Calculated properties

crystal & symmetry & system & functional & remark & result \\
\hline
a layer of atomic O on the Mo/Si-terminated tetragonal MoSi2(110) surface & - & 9.3 O atoms/nm² & RPBE on rescaled rev-vdW-DF2 geometries & the same calculation in rev-vdW-DF2 missed its lab check on pure metals & mean adsorption energy per O atom, O taken from gaseous H2O minus H2, negative if exothermic -0.39 eV \\
N on O's site near the interface of amorphous Al2O3 on amorphous InGaZn4O7 & - & 0.3 Å into the amorphous Al2O3 from interface 1, at a site bonded to 1 Al + 1 Ga + 2 Zn & TASK & one site in one model; the glass itself may hold the carrier; includes a wider rearrangement of the stack; not converged with the cell's size; the same calculation in HSE06 missed its lab check & (+4/+2) charge transition level above the a-InGaZn4O7 VBM 0.08 eV; (+2/+1) charge transition level above the a-InGaZn4O7 VBM 0.28 eV \\
the gas-phase dissociation Sc(NH2)(OEt)2 → Sc(NH2)(OEt) + OEt & - & - & CCSD(T)//ωB97X-D3(BJ) & not checked against measurements; a structure keeps a stray imaginary mode & BDE(0 K) 5.18 eV \\
monoclinic hafnium dioxide & - & Al_Hf–Sc_Hf complex, charge -1, spin 1/2, about C1 symmetry, nucleus: Sc with 7 O at 2.04 to 2.76 Å, part of the defect, 2.76 Å from the atom with the most spin & r2SCAN on HSE06 geometries & this charge is never the stable one & site spin magnetisation (Voronoi-cell integration) 0.006 electrons \\
clean InN(0001)-2×2 with In adatoms & - & reaction CH4(g) → CH3* + H* (dissociative adsorption; CH3 goes to the In rest atom and H to the In adatom) at an adatom and the nearest rest atom (bare In and bare In), 1.30 nm² cell & r2SCAN+rVV10 & not checked against measurements; its electronic state is in doubt; the path was followed in a higher electronic state & reaction energy ΔE, separated reactants → product -0.35 eV \\
diamond (carbon) & - & S_C–S_C complex, lowest formation energy configuration for each q & DFT-HSE06 & - & transition level ε(2+/+) measured from the VBM 2.80 eV; dε(+2/+1)/dP, referenced to the VBM -13 meV/GPa; ∂(E_CBM − ε(+2/+1))/∂P 19 meV/GPa \\
gas-phase dissociation MoCpCl(CO) → MoCp(CO) + Cl & - & - & CCSD(T)//ωB97X-D3(BJ) & not checked against measurements; some of this molecule's thresholds have a large triples correction; a ground state's spin is unsure & BDE(0 K) 4.46 eV \\
reaction 4 W(s) + N2H4(g) → 2 W2N(s) + 2 H2(g) & - & - & optB88-vdW//rev-vdW-DF2 & not checked against measurements & electronic reaction energy ΔEr -1.96 eV; free energy change of the reaction at 200 °C, 1 bar of each gas -2.81 eV; free energy change of the reaction at 300 °C, 1 bar of each gas -2.89 eV; free energy change of the reaction at 400 °C, 1 bar of each gas -2.97 eV \\
bulkward diffusion of S at C54-phase TiSi2(131) (Si/Ti termination) & - & axes a < b < c, 1.4 S atoms/nm², from its most stable site on the surface to that 2.15 to 4.3 Å deep & BEEF-vdW + harmonic transition-state theory on rescaled rev-vdW-DF2 geometries and vibrations & not checked against measurements; rough, as the saddle is mainly a motion of other atoms; the saddle leads to a state with a displaced host atom & base-10 logarithm of the rate constant in s⁻¹ at 200 °C -45.0; base-10 logarithm of the rate constant in s⁻¹ at 300 °C -34.9; base-10 logarithm of the rate constant in s⁻¹ at 400 °C -27.9 \\
tetragonal zirconium orthosilicate (ZrSiO4) & I4_1/amd & vacancy-assisted diffusion of substitutional N on O sites, path: the lowest for long-range travel, charge -1 & DFT-r2SCAN & a rival form or path lies close; not checked against measurements & lowest eigenvalue of the saddle-point elastic dipole tensor relative to the orientation-averaged ground state (positive for lattice expansion) 10.1 eV; second-largest eigenvalue of the migration dipole tensor P_sad − ⟨Pgs⟩, ground state averaged over its orientations, positive sign for dilation 13.0 eV; ΔP_max, largest principal elastic dipole of the transition state after subtracting the orientation-averaged ground-state dipole (positive for dilatation of the crystal) 20.3 eV \\
homogeneous gas reaction in which RhF6 and Zn(C2H5)2 swap ligands to yield Rh(C2H5)F5 and Zn(C2H5)F & - & - & ωB97X-D3(BJ) & - & transition-state entropy at 298 K and 1 bar (relative to the separated reactants, quartet path, step 1 of 2) -118.0 J/(mol K); zero-point contribution to the transition-state enthalpy (relative to the separated reactants, quartet path, step 1 of 2) -15.4 kJ/mol \\
the gas-phase ligand exchange Rh(acac)(cod) + SiH2Cl2 → RhH(cod) + SiHCl2OC(CH3)(CHC(CH3)(O)) & - & acac: acetylacetonate, cod: 1,5-cyclooctadiene & ωB97X-D3(BJ) & - & length of the new rhodium–hydrogen bond in the first reaction product 1.59 Å; Mayer bond index for the Rh-H bond formed in the first product 0.89; net atomic charge of Rh in the first product by Hirshfeld partitioning 0.26 e; length of the new silicon–oxygen bond in the second reaction product 1.72 Å; Si–O Mayer bond order in the second product (new bond) 1.53; Hirshfeld charge on Si in the second product 0.37 e \\